Compound; Space group; Case; Method; Remark; Result
PtBaIO6; P312; -; r2SCAN shifted to the HSE06 gap; -; "calculated absorption onset relative to the band gap 0.05 eV; lowest photon energy with direct absorption coefficient α_dir ≥ 10 μm⁻¹ 1.38 eV; absorption coefficient at 589 nm from direct transitions 5.6 per μm; limiting efficiency of a 0.5-micrometre-thick solar cell based on the direct absorption spectrum 18.9 %"
niobium triselenide (NbSe3); Cmcm; -; r2SCAN+rVV10; -; T_lum (film thickness 10 nm) 49 %
OsBiCaO6; P-31c; -; r2SCAN; -; "principal EFG component Vzz at the Os site 14.1 ×10²¹ V/m²; EFG asymmetry parameter η at the Os site 0.00; Os quadrupolar coupling magnitude 294 MHz; highest NQR transition frequency for Os 147 MHz"
PbRbIO6; P6322; -; r2SCAN; -; "rms displacement of O along c at 298 K 0.131 angstrom; r.m.s. amplitude of thermal vibration of O transverse to the c-axis at T = 298 K 0.111 angstrom"
C15H10BrFO; P-1; -; r2SCAN+rVV10 shifted to the HSE06 gap; -; calculated absorption onset relative to the band gap 0.18 eV
BiLuO3; C2/c; Pb substitutional on Bi; r2SCAN with HSE06 band edges; -; "no. of unpaired e⁻ (charge +1) 0.00; no. of unpaired e⁻ (charge 0) 1; no. of unpaired e⁻ (charge -1) 0.00"
Ga2Ni2Mn; P-3m1; -; r2SCAN+SOC; -; "Mn orbital moment for magnetization along the c axis 0.016 μB; Mn orbital moment for magnetization along the a axis 0.012 μB"
YAuSnS3; Pnma; -; r2SCAN; -; "principal EFG component Vzz at the Au site -43.9 ×10²¹ V/m²; EFG asymmetry parameter η at the Au site 0.08; Au quadrupolar coupling magnitude 581 MHz; highest NQR transition frequency for Au 291 MHz"
2H-tungsten ditelluride; -; missing Te atom; HSE06; -; "(-1/0) CTL above the VBM 1.02 eV; (-1/0) CTL below the CBM 0.23 eV"
Pd3Ti2; Cmcm; neutral missing Ti atom, in the titanium-rich limit; r2SCAN; ends as Pd on Ti's site beside a vacancy of Pd; ΔM_net 0.0 μB
ThGdKTe6; Amm2; -; r2SCAN+rVV10 shifted to the HSE06 gap; -; absorption coefficient at 589 nm from direct transitions 14 per μm
GaIr2Mg2; Immm; -; r2SCAN; -; "Ir quadrupolar coupling magnitude 773 MHz; highest NQR transition frequency for Ir 390 MHz"
MoInCaF6; P-31c; -; r2SCAN+SOC; -; "anisotropy constant K 0.64 MJ/m³; magnetocrystalline anisotropy (MCA) 0.66 meV per magnetic atom; magnetocrystalline anisotropy field μ₀H_A 7.7 T; magnetic hardness parameter √(K/(μ₀M_s²)) 4.27; theoretical limit of the magnetic energy product (BH)_max 9 kJ/m³"
copper indium telluride (CuInTe2); I-42d; In self-interstitial, in the growth limit that most favours this defect; r2SCAN+rVV10 with HSE06 band edges; -; formation energy for EF in the middle of the band gap 2.22 eV
LiSr2BeB3O8; P21/c; temp. 300 K; r2SCAN; -; lattice thermal conductivity along the b axis 1.4 W m⁻¹ K⁻¹
monoclinic HfO2; P21/c; B on Hf's site; r2SCAN with HSE06 band edges; -; Franck-Condon shift dFC for capture of an electron by a center of charge 0 1.27 eV
W-Al-Hf-Si amorphous alloy (25 at.% Al, 15 at.% Hf and 15 at.% Si, balance W); -; -; r2SCAN; "a learned potential made the glass; the density missed its lab check"; "Young modulus 155.882 GPa; mean coordination by solid-angle shells 12.173; mean bond length by solid-angle shells 2.848 Å"
LaSbO4; P21/c; W on Sb's site; r2SCAN with HSE06 band edges; further charges may be stable; emission FWHM at 300 K for hole capture in charge state -1 0.80 eV
AuNb5Ta4; P4/mmm; -; r2SCAN; -; "principal EFG component Vzz at the Au site -14.9 ×10²¹ V/m²; EFG asymmetry parameter η at the Au site 0.00; Au quadrupolar coupling magnitude 197 MHz; highest NQR transition frequency for Au 98.6 MHz"
Ba2CuAu; Pmc21; 197Au Mössbauer spectrum; r2SCAN; -; "Au quadrupole splitting 2.20 mm/s; principal EFG component Vzz at the Au site 19.2 ×10²¹ V/m²; EFG asymmetry parameter η at the Au site 0.72"
MnCeRb2O4; P2/m; -; r2SCAN+SOC; -; "anisotropy constant K 0.029 MJ/m³; magnetocrystalline anisotropy (MCA) 0.024 meV per magnetic atom"
YB; R-3m; -; r2SCAN+rVV10; -; total magnetic moment per atom 0.02 μB/atom
IrOF2; Pca21; -; r2SCAN+rVV10; -; "principal EFG component Vzz at the Ir site -11.1 ×10²¹ V/m²; EFG asymmetry parameter η at the Ir site 0.70; Ir quadrupolar coupling magnitude 219 MHz; highest NQR transition frequency for Ir 118 MHz"
SnGa2Sr6; Immm; -; r2SCAN; -; heat of formation -0.43 eV/atom
1:2 ordered perovskite barium magnesium tantalate; -; W substitutional on Ta, in the growth limit that most favours this defect; r2SCAN with HSE06 band edges; further charges may be stable; formation energy for EF in the middle of the band gap -0.81 eV
TaN/ZnSe(001) stack; -; -; r2SCAN; -; interfacial energy 0.58 J m⁻²
double perovskite barium magnesium tungstate; -; Co substitutional on Mg, in the growth limit that most favours this defect; r2SCAN with HSE06 band edges; further charges may be stable; formation energy for EF in the middle of the band gap 0.01 eV
Sc5Mg2Fe2; Cmce; -; r2SCAN; -; "Curie temp. 149 K; mean-field critical temperature 483 K; θCW 483 K; magnon bandwidth 213 meV"
IrCa2Si; R3m; -; r2SCAN+rVV10; -; "principal EFG component Vzz at the Ir site 17.3 ×10²¹ V/m²; EFG asymmetry parameter η at the Ir site 0.00; Ir quadrupolar coupling magnitude 342 MHz; highest NQR transition frequency for Ir 171 MHz"
ZrCoGe; Pnma; -; r2SCAN; -; ΔE (lowest non-altermagnetic order minus lowest altermagnetic order) 6.4 meV per magnetic atom
Ge(110) deposited on Si(110), fit 3; -; -; r2SCAN+rVV10; -; interface dipole potential step -0.08 eV
CuPdSr6; R-3; -; r2SCAN; -; "Pd quadrupolar coupling magnitude 21.5 MHz; highest NQR transition frequency for Pd 6.46 MHz; principal EFG component Vzz at the Cu site 0.73 ×10²¹ V/m²; EFG asymmetry parameter η at the Cu site 0.00; Cu quadrupolar coupling magnitude 3.86 MHz; highest NQR transition frequency for Cu 1.93 MHz"